crystal, space group, case, theory, remark, result, observed
trigonal Cd2HgZnS4, "P3m1, trigonal", -, PBEsol+U, -, calculated widest gap near the Fermi level 0.639 eV; calculated gap between filled and empty levels 0.639 eV, -
tetragonal AgInSe2, -, -, r²SCAN, -, calculated widest gap near the Fermi level 0.393 eV; calculated gap between filled and empty levels 0.393 eV, "band gap 1.24 eV (chalcopyrite, 300 K)"
Zn2SSe, P-4m2, "neutral Zn vacancy, 32-atom cell", LDA, "doubtful: the moment doesn't fit the electron count, so bands are partly filled on this k-mesh", calculated widest gap near the Fermi level 1.450 eV; calculated gap between filled and empty levels 0.000 eV, -
monoclinic In3Al2P2As3, "Cm, monoclinic", "S on the As site (next to 3 Al and 1 In), 11.1% S", PBEsol+D3(BJ), -, calculated widest gap near the Fermi level 0.637 eV; calculated gap between filled and empty levels 0.000 eV, -
zinc-blende HfC, "F-43m, cubic", -, r²SCAN, -, calculated widest gap near the Fermi level 0.591 eV; calculated gap between filled and empty levels 0.591 eV, -
monoclinic SnGe2O6, "C2, monoclinic", -, GGA-PBE, -, calculated widest gap near the Fermi level 2.753 eV; calculated gap between filled and empty levels 2.753 eV, -
monoclinic HfSi7C8, "Pm, monoclinic", "neutral antisite Si on the C sublattice (site 2 of 8), 32-atom cell", HSE, -, calculated widest gap near the Fermi level 1.367 eV; calculated gap between filled and empty levels 1.367 eV, -
CuAlSi2N4, I-4, "Pb substituting for Al, 1 in 4", PBE0, doubtful, calculated widest gap near the Fermi level 0.544 eV; net spin moment of the cell 0.500 μB; largest spin moment on one atom 0.098 μB, -